DFT results

dhcp Al (P63/mmc), (0001) surface, 4.7 Å film by DFT (LDA) (remark: doubtful) => density of states within about 0.2 eV of the Fermi level 0.460 states/eV per atom
Sn2PbSi (R3m) by DFT-PBEsol => density of states within about 0.2 eV of the Fermi level 0.126 states/eV per atom
CoNi₂Si₆ (Immm, No. 71), (100) slab, slab thickness = 7.6 Å by DFT (LDA) (remark: doubtful) => density of states within about 0.2 eV of the Fermi level 0.250 states/eV per atom
B2 W₀.₅Mo₀.₅, (110) slab, slab thickness = 13.3 Å by DFT-PBEsol => density of states within about 0.2 eV of the Fermi level 0.655 states/eV per atom
NaBi, slab cut parallel to the (110) plane, approx. thickness: 12 Å, orientation: {100} (parent cubic basis), substitution: Cd for outermost Na by DFT (LDA) (remark: doubtful) => density of states within about 0.2 eV of the Fermi level 0.354 states/eV per atom
FeNiB (Ima2) by DFT (LDA) => density of states within about 0.2 eV of the Fermi level 0.774 states/eV per atom, spin polarisation near the Fermi level -40.60 %, largest spin moment on one atom 2.046 μB
BiSb₃Te₆ (Cm, No. 8) by PBE+D3(BJ) (remark: doubtful) => density of states within about 0.2 eV of the Fermi level 0.064 states/eV per atom
Ti₃CN₂ (Immm, No. 71), (001) slab, slab thickness = 4.5 Å by DFT-PBEsol => density of states within about 0.2 eV of the Fermi level 0.306 states/eV per atom
ordered W₀.₅Mo₀.₅Si₂, slab cut parallel to the (010) plane, thickness ≈ 8 Å, indexed as {001} in the underlying tetragonal cell by DFT-PBE (remark: doubtful) => density of states within about 0.2 eV of the Fermi level 0.497 states/eV per atom
C54-TiSi₂ by DFT-PBE => density of states within about 0.2 eV of the Fermi level 0.373 states/eV per atom
rutile IrO₂, (100) slab, slab thickness = 9.1 Å by DFT-PBE => density of states within about 0.2 eV of the Fermi level 0.787 states/eV per atom
NbPS (Immm, No. 71), (001) slab, slab thickness = 17.9 Å by r2SCAN+rVV10 => density of states within about 0.2 eV of the Fermi level 0.392 states/eV per atom
TiNiGe₂ (Pmn2₁, No. 31), (010) slab, slab thickness = 11.5 Å by DFT (r2SCAN) => density of states within about 0.2 eV of the Fermi level 0.516 states/eV per atom
MnP-type VAs (Pnma, No. 62), (001) slab, slab thickness = 9.4 Å by DFT-PBE => density of states within about 0.2 eV of the Fermi level 0.956 states/eV per atom
HfW (Cmmm), (100) surface, 6.7 Å film by DFT (r2SCAN) => density of states within about 0.2 eV of the Fermi level 1.344 states/eV per atom
RuPtAuCu (Pmm2, No. 25), (110) slab, slab thickness = 9.0 Å by DFT (r2SCAN) => density of states within about 0.2 eV of the Fermi level 0.762 states/eV per atom, spin polarisation near the Fermi level 2.42 %, largest spin moment on one atom 1.212 μB
NiAl (R-3m, No. 166), (10-10) slab, slab thickness = 3.9 Å by r2SCAN+rVV10 => density of states within about 0.2 eV of the Fermi level 0.600 states/eV per atom
MnNiAs (F-43m, No. 216) by DFT (LDA) => density of states within about 0.2 eV of the Fermi level 0.279 states/eV per atom, mean Fermi velocity 6.349 10⁵ m/s, spin polarisation near the Fermi level 99.52 %, largest spin moment on one atom 3.702 μB
Cu2Sb-type MnAlGe, (001) slab, slab thickness = 17.5 Å by DFT-PBEsol => density of states within about 0.2 eV of the Fermi level 0.575 states/eV per atom, spin polarisation near the Fermi level -23.36 %, largest spin moment on one atom 2.053 μB
Re₃N (P-6m2, No. 187), (11-20) slab, slab thickness = 4.2 Å by rev-vdW-DF2 => density of states within about 0.2 eV of the Fermi level 1.073 states/eV per atom
CaBi₂ (Cmcm, No. 63) by DFT (r2SCAN) => density of states within about 0.2 eV of the Fermi level 0.340 states/eV per atom
PdAuSn₂ (P-3m1, No. 164), (10-10) slab, slab thickness = 10.8 Å by DFT-PBEsol (remark: doubtful) => density of states within about 0.2 eV of the Fermi level 0.509 states/eV per atom
MgIn (P4/mmm) by DFT (LDA) => density of states within about 0.2 eV of the Fermi level 0.383 states/eV per atom, mean Fermi velocity 13.01 10⁵ m/s
NaPb (P4/mmm), (110) surface, 4.8 Å film by DFT-PBE => density of states within about 0.2 eV of the Fermi level 0.757 states/eV per atom